First-principles data

ωB97M-V/SMD//B3LYP-D4 predicts that the ZrF3-NHZr(OH)3 + HCl reaction in water (Zr–N cleavage, cluster model of an oxidized Zr nitride surface) (3 further explicit waters, etchant at 1 mol/L, its parts already together, a path on which the metal first binds the new group) (remark: this method missed its lab check; includes the metal's uptake of water; the metal may hold too few waters; forms with a further bridge, which can be much lower, were left out) has a Gibbs energy of the reactant complex relative to the separated reactants (25 °C) of -178.0 kJ/mol, a Gibbs energy of the first transition state relative to the separated reactants (Zr-Cl forms, 25 °C) of -148.6 kJ/mol, a Gibbs energy of the intermediate relative to the separated reactants (with the bond whole and a new group other than water on the metal, 25 °C) of -204.6 kJ/mol, a Gibbs energy of the second transition state relative to the separated reactants (Zr-N breaks, 25 °C) of -141.4 kJ/mol and a Gibbs energy of the product complex relative to the separated reactants (25 °C) of -239.8 kJ/mol. ωB97M-V/SMD//B3LYP-D4 predicts that the aqueous cleavage of the Hf-O bond of Hf(OH)3-OTi(OH)3 (a cluster model of doped or mixed HfO2) by H3PO4 (3 further explicit waters, etchant at 1 mol/L, a path on which the metal first binds the new group) (remark: this method missed its lab check; includes the metal's uptake of water; the metal may hold too few waters; forms with a further bridge, which can be much lower, were left out) has a Gibbs energy of the reactant complex relative to the separated reactants (25 °C) of -79.1 kJ/mol, a Gibbs energy of the first transition state relative to the separated reactants (Hf-O forms, 25 °C) of -27.6 kJ/mol, a Gibbs energy of the first intermediate relative to the separated reactants (with the bond whole and a new group other than water on the metal, 25 °C) of -107.3 kJ/mol, a Gibbs energy of the second transition state relative to the separated reactants (2 H transfers, 25 °C) of -46.9 kJ/mol, a Gibbs energy of the second intermediate relative to the separated reactants (with the bond whole and a new group other than water on the metal, 25 °C) of -81.9 kJ/mol and a Gibbs energy of the third transition state relative to the separated reactants (Hf-O breaks, 25 °C) of -21.4 kJ/mol. r²SCAN-D4/SMD//B3LYP-D4 predicts that the aqueous wet-etch step in which HF breaks the Si-Cl bond of SiH(SiH3)2-Cl (a cluster model for silicon previously etched with a halogen) (3 further explicit waters, etchant at 1 mol/L, associative path) (remark: this method missed its lab check) has a Gibbs energy of the reactant complex relative to the separated reactants (25 °C) of 28.5 kJ/mol, a Gibbs energy of the first transition state relative to the separated reactants (Si-F forms and 2 H transfers, 25 °C) of 32.3 kJ/mol, a Gibbs energy of the intermediate relative to the separated reactants (adduct, 25 °C) of 3.2 kJ/mol and a Gibbs energy of the product complex relative to the separated reactants (25 °C) of -9.1 kJ/mol. PBE0-D3(BJ)/SMD//B3LYP-D4 predicts that the aqueous oxidation of the Si-Sb bond of SiH2(OH)-SbH2 (a cluster model of antimony-doped silicon) by peracetic acid (3 further explicit waters, etchant at 1 mol/L, multistep oxidation) (remark: this method missed its lab check) has a Gibbs energy of the reactant complex relative to the separated reactants (25 °C) of 15.2 kJ/mol, a Gibbs energy of the first transition state relative to the separated reactants (Sb-O forms and O-O breaks, 25 °C) of 70.2 kJ/mol, a Gibbs energy of the first intermediate relative to the separated reactants (with the bond whole after the oxidant has split, 25 °C) of -228.6 kJ/mol, a Gibbs energy of the second intermediate relative to the separated reactants (with the bond whole after the oxidant has split, 25 °C) of -221.7 kJ/mol, a Gibbs energy of the third transition state relative to the separated reactants (Si-O forms and Si-Sb breaks, 25 °C) of -168.7 kJ/mol and a Gibbs energy of the product complex relative to the separated reactants (25 °C) of -391.2 kJ/mol. LC-ωPBE-D3(BJ)/SMD//B3LYP-D4 predicts that the oxidation of Ge(GeH3)(SiH3)(OH)-GeH3 (a cluster analogue of SiGe) at its Ge-Ge linkage by H2O2 in aqueous media (3 further explicit waters, etchant at 1 mol/L, multistep oxidation) (remark: this method missed its lab check) has a Gibbs energy of the reactant complex relative to the separated reactants (25 °C) of 18.8 kJ/mol, a Gibbs energy of the intermediate relative to the separated reactants (adduct, 25 °C) of 114.8 kJ/mol, a Gibbs energy of the second transition state relative to the separated reactants (Ge-O forms, Ge-Ge breaks, O-O breaks and H transfer, 25 °C) of 172.0 kJ/mol and a Gibbs energy of the product complex relative to the separated reactants (25 °C) of -347.8 kJ/mol. PBE0-D3(BJ)/SMD//B3LYP-D4 predicts that the aqueous cleavage of the Si-O bond of Si(OH)3-OB(OH)3⁻ (a cluster model of borosilicate glass) by H3PO4 (3 further explicit waters, etchant at 1 mol/L, associative path) (remark: this method missed its lab check) has a Gibbs energy of the reactant complex relative to the separated reactants (25 °C) of -22.0 kJ/mol, a Gibbs energy of the first transition state relative to the separated reactants (Si-O forms, 25 °C) of 38.0 kJ/mol, a Gibbs energy of the first intermediate relative to the separated reactants (adduct, 25 °C) of 31.1 kJ/mol, a Gibbs energy of the second transition state relative to the separated reactants (H transfer, 25 °C) of 39.6 kJ/mol, a Gibbs energy of the second intermediate relative to the separated reactants (adduct, 25 °C) of 17.3 kJ/mol and a Gibbs energy of the third transition state relative to the separated reactants (Si-O breaks and H transfer, 25 °C) of 25.6 kJ/mol. ωB97M-V/C-PCM//B3LYP-D4 predicts that HO2⁻-mediated Si–H bond oxidation of the SiGeSn model cluster Si(SiH3)(SnH3)(OH)–H in aqueous solution (3 further explicit waters, etchant at 1 mol/L, multistep oxidation) (remark: this method missed its lab check) has a Gibbs energy of the reactant complex relative to the separated reactants (25 °C) of -18.6 kJ/mol, a Gibbs energy of the first transition state relative to the separated reactants (Si-O forms, 25 °C) of 16.6 kJ/mol, a Gibbs energy of the intermediate relative to the separated reactants (adduct, 25 °C) of -10.9 kJ/mol and a Gibbs energy of the product complex relative to the separated reactants (25 °C) of -450.9 kJ/mol. LC-ωPBE-D3(BJ)/SMD//B3LYP-D4 gives Si-H bond breaking in Si(OH)3-H (etch species: OH⁻, solvent: water) (3 further explicit waters, etchant at 1 mol/L, associative path) (remark: this method missed its lab check) a Gibbs energy of the reactant complex relative to the separated reactants (25 °C) of -1.1 kJ/mol, a Gibbs energy of the first transition state relative to the separated reactants (Si-O forms, 25 °C) of 45.7 kJ/mol, a Gibbs energy of the first intermediate relative to the separated reactants (adduct, 25 °C) of 18.2 kJ/mol, a Gibbs energy of the second transition state relative to the separated reactants (Si-H breaks, 25 °C) of 50.9 kJ/mol, a Gibbs energy of the second intermediate relative to the separated reactants (with the bond broken and a new group on the center, 25 °C) of 11.4 kJ/mol and a Gibbs energy of the third transition state relative to the separated reactants (H transfer, 25 °C) of 14.3 kJ/mol. ωB97M-V/SMD//B3LYP-D4 gives F⁻ attack on SiH(OSiH3)2–OSiH3 (molecular model of hydrogen silsesquioxane) in water with cleavage of the Si–O bond (3 further explicit waters, etchant at 1 mol/L, associative path) (remark: this method missed its lab check) a Gibbs energy of the reactant complex relative to the separated reactants (25 °C) of 40.6 kJ/mol, a Gibbs energy of the intermediate relative to the separated reactants (adduct, 25 °C) of 28.4 kJ/mol, a Gibbs energy of the second transition state relative to the separated reactants (Si-O breaks, 25 °C) of 67.3 kJ/mol and a Gibbs energy of the product complex relative to the separated reactants (25 °C) of 36.2 kJ/mol. LC-ωPBE-D3(BJ)/SMD//B3LYP-D4 gives the aqueous cleavage of the Si-H bond of Si(OH)-H on an edge of a ten-atom cage cut from silicon and capped with H, as on a (100) face (a cluster model of silicon) by OH⁻ (3 further explicit waters, etchant at 1 mol/L, associative path) (remark: this method missed its lab check) a Gibbs energy of the reactant complex relative to the separated reactants (25 °C) of -12.8 kJ/mol, a Gibbs energy of the first transition state relative to the separated reactants (Si-O forms, 25 °C) of 53.3 kJ/mol, a Gibbs energy of the intermediate relative to the separated reactants (adduct, 25 °C) of 17.8 kJ/mol, a Gibbs energy of the second transition state relative to the separated reactants (Si-H breaks and 2 H transfers, 25 °C) of 48.2 kJ/mol and a Gibbs energy of the product complex relative to the separated reactants (25 °C) of -78.2 kJ/mol. PBE0-D3(BJ)/SMD//B3LYP-D4 predicts that the aqueous cleavage of the Si-O bond of Si(OH)3-OSiH3 (a cluster model of SiO2) by OH⁻ (3 further explicit waters, etchant at 1 mol/L, associative path) (remark: this method missed its lab check) has a Gibbs energy of the reactant complex relative to the separated reactants (25 °C) of -21.3 kJ/mol, a Gibbs energy of the first transition state relative to the separated reactants (Si-O forms and H transfer, 25 °C) of 42.7 kJ/mol, a Gibbs energy of the intermediate relative to the separated reactants (adduct, 25 °C) of 12.9 kJ/mol, a Gibbs energy of the second transition state relative to the separated reactants (Si-O breaks, 25 °C) of 32.5 kJ/mol and a Gibbs energy of the product complex relative to the separated reactants (25 °C) of -19.1 kJ/mol. r²SCAN-D4/SMD//B3LYP-D4 gives the aqueous Ti(OH)3-OTi(OH)3 + F⁻ reaction (Ti–O cleavage, TiO2 cluster model) (3 further explicit waters, etchant at 1 mol/L, a path on which the metal first binds the new group) (remark: this method missed its lab check; includes the metal's uptake of water; the metal may hold too few waters; forms with a further bridge, which can be much lower, were left out) a Gibbs energy of the reactant complex relative to the separated reactants (25 °C) of -5.2 kJ/mol, a Gibbs energy of the first transition state relative to the separated reactants (Ti-F forms, 25 °C) of 7.7 kJ/mol, a Gibbs energy of the intermediate relative to the separated reactants (with the bond whole and a new group other than water on the metal, 25 °C) of -22.2 kJ/mol, a Gibbs energy of the second transition state relative to the separated reactants (Ti-O breaks, 25 °C) of 20.0 kJ/mol and a Gibbs energy of the product complex relative to the separated reactants (25 °C) of 10.9 kJ/mol.